At the PBEsol level, RuY2Ca(110) surface (P4/mmm) (4.8 Å slab) shows a work function φ of 3.16 eV.
According to PET-MAD-S 1.6 (machine-learned potential), ordered Ga0.2Al0.8P0.2Sb0.8(100) surface (Imm2) (4.3 Å slab) has a surface energy per unit area of 0.53 J/m^2.
At the r2SCAN level, BiSnPt2(100) surface (Pmmn) (8.4 Å slab) (remark: doubtful) shows a DOS near E_F (about ±0.2 eV) of 0.550 states/eV per atom.
At the r2SCAN level, Fe substituting for Ru in Ru2CoNi2Al5 (P4/mmm) (1 in 8) shows a DOS near E_F (about ±0.4 eV) of 0.396 states/eV per atom, a spin polarisation of the electronic states near the Fermi level of -1.85 %, a cell spin magnetic moment of 5.078 μB and a maximum local spin moment of 2.685 μB.
According to OFR2, Ga2AuIrLa (P4/nmm) (remark: doubtful: it includes the strain energy of another functional's geometry) has a formation enthalpy of -0.74 eV per atom.
At the RS-DDH level, Ge_Al (4-fold site) in dicalcium aluminate (Fmmm) (sublattice concentration 1/8) shows a calculated HOMO-LUMO energy gap ΔE_HL of 2.765 eV, a cell spin magnetic moment of 1 μB and a maximum local spin moment of 0.176 μB.
According to r2SCAN, AuK5O2Te (P4/mmm) has a calculated largest energy gap near the Fermi level of 1.557 eV and a calculated HOMO-LUMO energy gap ΔE_HL of 1.557 eV.
At the TM level, B2 InRh shows a DOS near E_F (about ±0.4 eV) of 0.473 states/eV per atom.
According to LDA, Br_Ge in pyrite-type GeN2 (Pa-3) (sublattice concentration 1/8) (remark: doubtful) has a cell spin magnetic moment of 0.004 μB and a maximum local spin moment of 0.001 μB.
At the HSEsol level, Bi2AcLi2K(11-20) surface (P-3m1) (4.9 Å slab) shows an E_vac − E_VBM of 3.59 eV.
According to PBEsol, CoFe4Mn3 (Pmm2) (remark: doubtful) has a bulk modulus K of 274 GPa.
At the r2SCAN level, ordered Mg0.4Cd0.6S0.8Se0.2(010) surface (Imm2) (8.2 Å slab) shows an E_vac − E_VBM of 6.06 eV.
According to HSE06, Sn2SrRb2S4 (C2/m) has a crystal density of 3.716 g/cc, a mean distance to the closest neighbouring atom of 2.758 Å, an a of 17.84 Å, a b lattice parameter of 4.131 Å, a c of 8.488 Å and a β (conventional cell) of 116.9 deg.
According to HSE06, Pt5MoV4(110) surface (P4/mmm) (5.7 Å slab) has a calculated electronic band gap of 0.00 eV.
According to r2SCAN, Ta3NbN5 (Cm) has a crystal density of 11.59 g/cc, a mean distance to the closest neighbouring atom of 2.107 Å, an a of 9.715 Å, a b lattice parameter of 4.275 Å, a c of 6.855 Å and a β (conventional cell) of 134.7 deg.
At the r2SCAN level, Si_Al in B8 aluminum arsenide (sublattice concentration 1/18) shows a DOS near E_F (about ±0.4 eV) of 0.161 states/eV per atom.
According to HSE06, neutral Hf_Sc (site 2 of 4) in HfSc6MgO12 (C2) (simulation box of 40 atoms) has an average outward displacement of the defect's nearest neighbors of 0.032 Å and a largest displacement of a host atom of 0.167 Å.
According to PBEsol, trinickel aluminide(001) surface (Pmmn) (4.3 Å slab) has a DOS near E_F (about ±0.2 eV) of 1.371 states/eV per atom.
At the MACE-MPA-0 (machine-learned potential) level, Pd4Ni2Co6Fe3 (Cm) shows a volume per atom of 12.6 A^3/atom.
According to r2SCAN+SOC, neutral V_Si in CuBaSi (P2_13) (24-site supercell, all Δμ = 0 relative to the elemental phases) (remark: doubtful: it includes the strain energy of another functional's geometry) has a defect formation enthalpy ΔH_f of 1.33 eV.
At the PBEsol level, Ge_C (site 6 of 7) in Ta2Nb3V2C7 (R3m) (with 14.3% germanium) shows a DOS near E_F (about ±0.4 eV) of 0.458 states/eV per atom.
According to r2SCAN, Tl2YRbI6 (R3) (remark: doubtful) has an effective mass of electrons of 1.88 m_e.
At the BEEF-vdW level, B_C (site 1 of 3) in MoTi4C5 (R-3m) (sublattice concentration 1/20) (remark: doubtful: it includes the strain energy of another functional's geometry) shows an energy of substitution of 1.08 eV.
According to r2SCAN, the (100) surface of Ag3Cu (P4/nmm) (4.3 Å film) (remark: doubtful) has a work function φ of 4.17 eV.
At the HISS level, the (11-20) surface of Au5In2Sb2 (P-3m1) (8.2 Å film) shows a DOS near E_F (about ±0.2 eV) of 0.337 states/eV per atom.
According to PBEsol, neutral Mg_Au in BiAu2Mg (P4/mmm) (simulation box of 32 atoms) (remark: doubtful) has a DOS near E_F (about ±0.4 eV) of 0.333 states/eV per atom.
According to LDA, neutral V_In in InPt2Hf2Sb (Fdd2) (24-site supercell, all Δμ = 0 relative to the elemental phases) (remark: doubtful: it includes the strain energy of another functional's geometry) has a defect formation enthalpy ΔH_f of 4.15 eV.
At the PBEsol level, Ga2PdHf(100) surface (Pnma) (6.5 Å slab) shows a surface energy per unit area of 1.79 J/m^2.
At the vdW-DF2 level, the (001) surface of Ti5Ni6Al (Immm) (17.9 Å film) shows a calculated electronic band gap of 0.00 eV.
At the r2SCAN+SOC level, SrAgAl2Si (Imm2) shows a formation enthalpy of -0.34 eV per atom.
At the r2SCAN level, Cu4Sr2GeP3 (P-4m2) shows a DOS near E_F (about ±0.4 eV) of 0.290 states/eV per atom.
According to PBEsol, a (010)-cut slab of Ge3O4 (about 12 Å thick, with selenium in place of the outermost oxygen) has a calculated electronic band gap of 0.00 eV.